Calculated properties

r2SCAN gives Sr2ZnAl7 [No. 115] a magnetic moment of 0.00 μB/atom.
r2SCANh predicts that Cs3IO5 [No. 129] has a magnetic moment of 0.00 μB/atom.
r2SCANh predicts that barium pyrovanadate [No. 2] has a magnetic moment of 0.00 μB/atom.
r2SCAN gives K2Te2 [P63/mmc] a magnetic moment of 0.00 μB/atom.
HSE06 gives Ba2Al2O5 [No. 61] a magnetic moment of 0.00 μB/atom.
r2SCAN predicts that Ba2S3 [No. 14] has a magnetic moment of 0.00 μB/atom.
r2SCAN gives FeCo4Ga [C2/m] a magnetic moment of 1.65 μB/atom.
r2SCAN gives Cd11In [No. 38] a magnetic moment of 0.00 μB/atom.
r2SCAN predicts that TiV5C6 [No. 12] has a magnetic moment of 0.00 μB/atom.
r2SCAN predicts that Sc2TaC2 [No. 164] has a magnetic moment of 0.00 μB/atom.
r2SCAN+rVV10 predicts that CuAl5Te8 [No. 111] has a magnetic moment of 0.00 μB/atom.
r2SCAN+rVV10 predicts that zircon-type praseodymium orthovanadate (remark: 4f moments left out) has a magnetic moment of 0.00 μB/atom.
r2SCAN predicts that Bi4Ru6O19 [P1] has a magnetic moment of 0.00 μB/atom.